Computed values

With DFT (PBE), we obtain for the (010) surface of Pd7Ga3 (C2/m) (6.2 Å film) a density of states within about 0.2 eV of the Fermi level of 0.391 states/eV per atom.
Calculations on the (10-10) surface of WN (P63/mmc) (7.3 Å film) with DFT (PBE) (remark: doubtful: it includes the strain energy of another functional's geometry) yield a surface energy of 1.98 J/m².
With PET-MAD-S 1.6+D3(BJ) (machine-learned potential), we obtain for Sc$_5$GaN$_6$ (C2/m, No. 12) (remark: without LO-TO splitting) a highest zone-center phonon of 673 cm⁻¹.
Calculations on a (11$\bar{2}$0)-oriented AlB2-type MgB$_2$ surface (9.1 Å film) with DFT (LDA) yield a mean distance to the nearest neighbour of 1.913 Å, a distance between the film's outermost nuclei of 7.802 Å and a shortest distance between two atoms of 1.565 Å.
Calculations on a (110)-oriented γ-CuBr surface (11.8 Å film) with revPBE+U (remark: doubtful: the cells may differ in a second way, such as a distortion that only some of them made, so their differences needn't come from the stated change) yield an electron affinity of 3.87 eV.
Calculations on the (110) surface of chalcopyrite CuGaTe2 (I-42d) (4.2 Å film) with DFT (PBEsol) yield a mean distance to the nearest neighbour of 2.525 Å, a distance between the film's outermost nuclei of 2.871 Å and a shortest distance between two atoms of 2.492 Å.
Calculations on a neutral Ge-on-Si antisite defect ($\mathrm{Ge_{Si}}$) (site 2 of 3) in Ge$_7$Si$_3$ (R3m, No. 160) (30-atom cell) with PBE0@PBE yield a calculated widest gap near the Fermi level of 1.556 eV and a calculated gap between filled and empty levels of 1.556 eV.
With PET-MAD-S 1.6 (machine-learned potential), we obtain for a neutral Mg-on-Zr antisite defect ($\mathrm{Mg_{Zr}}$) in MgCu$_2$ZrC$_2$ (P4/mmm, No. 123) (24-atom cell, from the pure elements) a formation energy of 2.58 eV.
With optB88-vdW, we obtain for a (10$\bar{1}$0)-oriented InVC$_2$ surface (P6$_3$mc, No. 186) (5.9 Å film) an electron affinity of 4.68 eV.
With DFT (LDA), we obtain for GeSi$_3$O$_8$ (Immm, No. 71) a formation energy of -2.79 eV per atom.
Calculations on a (001)-oriented W$_2$Mo$_5$ surface (C2/m, No. 12) (15.5 Å film) with EAM (force field) yield a surface energy of 2.83 J/m².
With DFT (r2SCAN), we obtain for a sheet of 3R-WS$_2$ (R3m, No. 160) (1 layer) (remark: doubtful: it includes the strain energy of another functional's geometry) a formation energy of -0.89 eV per atom.
Calculations on a neutral B interstitial ($\mathrm{B_{i}}$) in TiCoGe (P31m, No. 157) (27-atom cell) with DFT (PBE) yield a density of states within about 0.4 eV of the Fermi level of 0.803 states/eV per atom, a spin polarisation near the Fermi level of 2.66 %, a net spin moment of the cell of 4.21 μB and a largest spin moment on one atom of 0.546 μB.
With DFT (r2SCAN), we obtain for a (11$\bar{2}$0)-oriented HgMg$_3$S$_2$Se$_2$ surface (P3m1, No. 156) (4.1 Å film) a calculated band gap of 2.96 eV.
Calculations on a (010)-oriented SnSiO$_4$ surface (Cmmm, No. 65) (6.5 Å film) with DFT (PBE) yield an electron affinity of 5.93 eV.
With PET-OMAD-S (machine-learned potential), we obtain for a (010)-oriented PdNiSi$_2$ surface (Pmn2$_1$, No. 31) (10.7 Å film) a surface energy of 1.78 J/m².